Calculated properties

[PBEsol+D3(BJ)] chalcopyrite zinc silicon phosphide [I-42d], (100)-plane biaxial strain: -1%: theoretical direct gap Eg,dir = 1.092 eV [expt.: unstrained ZnSiP2 (chalcopyrite, I-42d): smallest direct gap 2.96 eV (298 K, at Gamma)]
[r²SCAN+D4] Ba3SiO [Imma], at 6 GPa (remark: doubtful: the gap is so narrow that the bands may be crossed or inverted): theoretical direct gap Eg,dir = 0.091 eV
[optB88-vdW] HfZrPtSe6 [P3m1], shear strain of +2.25% between the [11-20] and [1-100] directions: E_strained − E_unstrained = 1.777 meV per atom, τ_shear = 1.042 GPa
[SOGGA11] MgSe (magnesium selenide) [F-43m], with the lattice vectors of MgPo: direction-averaged optical dielectric constant = 4.300, orientationally averaged refractive index in the long-wavelength limit = 2.074, extraordinary minus ordinary refractive index = 0.000 [expt.: unstrained MgSe (rock salt, Fm-3m): refractive index 2.44 (at 589 nm); unstrained MgSe (rock-salt, Fm-3m): electronic permittivity 5.95]
[r2SCAN] Hf2TiSnSe8 [C2/m]: theoretical bandgap energy = 0.0 eV
[vdW-DF-cx] SrMgCdInSn [C2]: density of electronic states g(E) within roughly 0.4 eV on either side of the Fermi level = 0.261 states/eV per atom
[PET-OMAD-S (machine-learned potential)] Sr3Ga2SnSi [Imm2]: lowest q = 0 optical phonon frequency ν_opt (minus sign if imaginary) = 48.08 cm-1
[N12] CdHg5S2Te4 [P3m1]: enthalpy of formation = -0.1 eV per atom